tetragonal MoSi2 (I4/mmm, no. 139), C11b structure, [001] tension at a constant hydrostatic pressure of 4 GPa, other stress components relaxed, stress and strain relative to the hydrostatic state by DFT-r2SCAN (remark: past the first instability in r2SCAN) => true tensile stress at 12.5% strain 37.9 GPa, true tensile stress at 15% strain 40.4 GPa, true tensile stress at 17.5% strain 41.6 GPa, true tensile stress at 20% strain 41.6 GPa, true tensile stress at 22.5% strain 40.5 GPa